DFT results

Formula	Symmetry	Case	Theory	Calculated E_g [eV]	measured
CdS2Te2Zn3	Cmm2	-	PBE0@PBE	2.21	-
CuAu-type GaInP2	-	biaxial ε_∥ = +2.4%, (001) plane	HSE06@PBE	1.57	unstrained Ga0.5In0.5P (alloy, F-43m): band gap = 1.9 eV (298 K, direct, disordered, lattice-matched to GaAs, spectroscopic ellipsometry)